First-principles data

Al3O3N (R-3m) by r2SCAN => Al–N nearest-neighbor distance 1.81 angstrom, Al–O nearest-neighbor distance 1.84 angstrom
LaPdSbO6 (P312) by r2SCAN (remark: signs depend on the cell's orientation) => piezoelectric stress constant (e14) -0.10 C m⁻², piezoelectric stress constant (e22) -0.42 C m⁻²
TiV3N4 (Pm-3m) by r2SCAN => pressure coefficient of the highest-frequency mode 3.1 cm-1/GPa, Grüneisen parameter γ_i of the highest-wavenumber mode 1.51, lowest Grüneisen parameter among modes from 50 cm-1 upward 0.16, bulk modulus 280 GPa
MnInTaO6 (P42nm) by r2SCAN+U and HSE06 => highest polar LO phonon frequency 809 cm^-1
α-strontium metatantalate, Ta 4f core level, reference: tantalum, in space group 229 by r2SCAN => binding energy with respect to the top of the valence band 23.34 eV, core-level ΔE_b 1.74 eV, core-level binding energy shift due to initial-state effects -0.12 eV, final-state screening contribution to the chemical shift 1.85 eV
gold monosulfide (AuS) (C2/m), evaluated at temperature T = 600 K by r2SCAN+rVV10 => κ_L along a 0.83 W m⁻¹ K⁻¹, phonon thermal conductivity along b 9.9 W m⁻¹ K⁻¹, c-axis lattice thermal conductivity 0.96 W m⁻¹ K⁻¹
SrYAgTe2S (Cmcm), mobile holes (h⁺) by HSE06+SOC => maximum PF/τ at 300 K 7.8 ×10¹⁰ W/(m K² s), maximum PF/τ at 600 K 18 ×10¹⁰ W/(m K² s), maximum PF/τ at 900 K 26 ×10¹⁰ W/(m K² s)
Ac2SiI2 (R-3m), evaluated at temperature T = 300 K by r2SCAN+rVV10 => third-order force as a percentage of the second-order force for classical thermal displacements 21, four-phonon percentage of the total scattering rate of heat-carrying phonons 12, percentage of lattice thermal conductivity from wave-like tunnelling 2